Calculated properties

Task: estimate the dielectric-dependent range-separated hybrid r2SCAN result for O2 on Se's site in free-standing monolayer PdSe2 (pentagonal) (remark: such values missed their lab check).
Answer: (0/-) level relative to the valence band maximum 2.58 eV, (0/-) level's depth below the conduction band minimum 0.23 eV and absolute (0/-1) transition level (vacuum level = 0) -3.72 eV

Task: estimate the scalar-relativistic LDA result for an isolated neutral Ru–Hg atom pair (lowest electronic state found, classical scattering, repulsive part of the potential, vs. center-of-mass energy) (remark: not checked against measurements).
Answer: momentum-transport cross section for collisions at 100 eV 5.41 Å², momentum-transport cross section for collisions at 300 eV 3.52 Å², momentum-transport cross section for collisions at 1000 eV 2.06 Å² and momentum-transport cross section for collisions at 3000 eV 1.16 Å²

Q: What does rev-vdW-DF2 give for Si2H6 adsorbed on Si-terminated NiSi2(111) precovered with 3.3 acac per nm² (1.54 nm² cell, acac: acetylacetonate) (remark: this method missed its lab check on clean surfaces; the clean surface's cell may differ in width)?
A: The adsorption energy relative to that on the clean surface (positive = destabilized) is 0.06 eV.

Q: What does transition-state theory on ωB97M-V//r2SCAN+rVV10 give for tricarbonyl(cycloheptatriene)molybdenum adsorbed on a full inhibitor layer of (dimethylamino)trimethylsilane (bound by SiMe3(NMe2) + H* → SiC3H9* + C2H7N; 2.7 per nm²), less one molecule per cell, on non-crystalline Al2O3 with 7.2 surface OH groups per square nanometer (supercell area 1.11 nm², p_gas = 10 Pa) (remark: not checked against measurements; one patch of a glass that a learned potential made; the slab has a lower form; with estimated vibrations)?
A: The log10 θ_mol,eq (fractional, non-reactive) at 250 °C is -5.6.

Q: What does DFT (PBEsol) give for the band of the rock of CH3 bonded to C (mixed with the wag of CH2 bonded to C and Si; one mode per cell) at the reacting site after the step O-H* + Si(nPr)(OMe)3 → O-Si(nPr)(OMe)2* + MeOH on Q³ α-cristobalite SiO2(101) surface (4.9 SiOH nm⁻²) (cell area 1.6 nm²) (remark: not checked against measurements; the product may have lower forms)?
A: The out-of-plane IR intensity per cell is 0.4 km/mol.

Q: What does RPBE give for silicon at the coincidence-lattice interface of copper (111) with the titanium-terminated (111) face of TiN (one impurity atom per 0.66 nm², near-coincidence match of 4:3 surface cells, in-plane rotation 30°, misfit accommodated by straining TiN -2.4% and -2.4%) (remark: not checked against measurements; an idealized interface, with no sites tried inside the TiN)?
A: The energy change on moving the solute from a substitutional site in bulk Cu to the most stable segregation site is -0.54 eV.

Task: estimate the RPBE//rev-vdW-DF2 result for adsorbed MoCl3 on silicon-terminated MoSi2(10-11) (hexagonal polymorph) (remark: the same calculation in rev-vdW-DF2 missed its lab check; the surface itself rearranges; some starts fell apart, so it may be short-lived).
Answer: adsorption energy (negative values indicate binding) -2.06 eV and formation energy referenced to solid Mo and gas-phase HCl and H2 -1.49 eV

Task: estimate the LAK + Landauer transport result for the W-terminated WC-type WC(0001) / bcc Mo(110) junction (stack given from the bottom up, 14/15 in-plane cell matching, maximum strain 1.1%, parallel close-packed rows) (remark: the same calculation in r2SCAN missed its lab check on sharp joins of pure metals; an idealized interface; sensitive to the cell, as the crystal has few channels).
Answer: resistance-area product 6.75 fΩ m², average electron reflection probability R from the lower WC side 44.6 %, mean electron reflection probability for incidence from the upper Mo 91.0 % and Landauer G/A 0.1005 ×10¹⁵ S/m²

Task: estimate the hybrid DFT (HSE06) result for B32 TlNa (cell and coordinates from the r²SCAN meta-GGA) (remark: the lattice has imaginary phonons at 295 K in one or more functionals).
Answer: average Fermi velocity 8.32 ×10⁵ m/s

Q: What does harmonic transition-state theory on r2SCAN+rVV10//rev-vdW-DF2 give for the reaction CCHCHCHC(C)O* + O* → CCHCHCC(C)O* + OH* on Ir(211) (remark: the same calculation in rev-vdW-DF2 missed its lab check on barriers)?
A: The log10 k_fwd (s⁻¹ per site, unit coverages) at 200 °C is -3.6, the log10 k_fwd (s⁻¹ per site, unit coverages) at 300 °C is -0.6, the log10 k_fwd (s⁻¹ per site, unit coverages) at 400 °C is 1.6 and the log10 of the backward rate constant in site⁻¹ s⁻¹ at 300 °C and unit coverages is -0.3.

Task: estimate the DFT (r2SCAN) result for HfO2:Cd (3.12 cat%) in the monoclinic P21/c phase with compensating V_O on 1.56% of sites (stress-free, Hf31CdO63 SQS supercell, one configuration) (remark: not checked against measurements).
Answer: energy referenced to the polar Pca21 structure -59.6 meV per formula unit

Task: estimate the ωB97X-D3(BJ) result for gaseous CF2 (name: difluorocarbene).
Answer: harmonic frequency ω_1 (of 3 modes, lowest first) 676 1/cm, harmonic frequency ω_2 (of 3 modes, lowest first) 1150 1/cm and harmonic frequency ω_3 (of 3 modes, lowest first) 1258 1/cm

Task: estimate the B3LYP-D4/C-PCM result for the first transition state in the aqueous cleavage of the Si-H bond of Si(GeH3)2(OH)-H (a cluster model of SiGe) by water (3 further explicit waters, in pure water, associative path; at this point: Si-O forms and 2 H transfers).
Answer: internuclear distance of the scissile Si–H bond to the leaving group 1.492 Å, unsigned wavenumber of the imaginary mode 559 1/cm, forming Si–O bond distance 1.804 Å and attack angle relative to the bond to the leaving group 92 deg

Task: estimate the PBE0-D3(BJ) result for gaseous TeH(iPr).
Answer: electric dipole moment 1.60 D, HOMO level -6.04 eV, computed E_gap (HOMO-LUMO) 5.30 eV, zero-point vibrational energy (ZPVE) 262.7 kJ mol⁻¹, standard absolute molar entropy, 298 K 343 J/(mol K) and harmonic IR peak position of the most intense band 2146 1/cm

Task: estimate the HSE06 on r2SCAN+rVV10 geometries result for a freestanding (100)-oriented HfO2 thin film 7 cation layers thick, cut from the ferroelectric orthorhombic Pca2_1 phase (polar c axis, bare surfaces) (remark: not checked against measurements; the k-mesh can miss a band edge).
Answer: IP (average of both sides) 8.39 eV, mean of the top- and bottom-surface EAs 2.98 eV and computed VBM–CBM gap (counting any surface states) 5.4 eV

Task: estimate the r2SCAN+rVV10 result for titanium-doped Hf0.5Zr0.5O2, antipolar orthorhombic phase (Pbca), dopant concentration 6.25% of cation sites (in-plane cell vectors of the polar phase's (001) plane scaled by 0% biaxial strain, own orientation of lowest energy, one special quasi-random Hf15Zr15Ti2O64 cell).
Answer: mean Bader charge on Ti atoms 2.36 e, mean Bader charge on Hf atoms 2.73 e, mean Bader charge on Zr atoms 2.69 e and mean Bader charge on O atoms -1.34 e